DFT results

- 2H-aluminum nitride, substitutional strontium impurity at the aluminum site (SrAl), charge +1, spin 1, about Cs symmetry, nucleus: Al with 4 N at 1.85 to 1.90 Å, 1.9 Å from the atom with the most spin, mean of 4 alike: DD-PBE0 on HSE06 geometries (remark: the isotropic part lacks core polarization) ²⁷Al isotropic hyperfine coupling constant -13.1 MHz, axial part b of the aluminum-27 hyperfine interaction (A∥ = A$_{iso}$ + 2b) 0.39 MHz
- α-aluminum oxide, interstitial copper atom complexed with a substitutional gallium impurity at the aluminum site (Cu$_{i}$–Ga$_{Al}$), charge +2, spin 1/2, about C1 symmetry, nucleus: Al with 6 O at 1.81 to 2.00 Å and 1 Cu at 2.24 Å, 2.24 Å from the atom with the most spin: HSE06 hybrid DFT (remark: the isotropic part lacks core polarization) ²⁷Al isotropic hyperfine coupling constant -6.11 MHz, axial part b of the aluminum-27 hyperfine interaction (A∥ = A$_{iso}$ + 2b) 0.92 MHz